| compound | symmetry | functional | lowest optical-branch frequency at the BZ center (negative for an imaginary mode) [cm^-1] |
|---|---|---|---|
| TaPd$_{3}$ | P2$_{1}$/m, No. 11 | PET-MAD-S 1.6 (machine-learned potential) | 67.49 |
| KAgF6 | R-3m | SevenNet-l3i5+D3(BJ) (machine-learned potential) | -46.48 |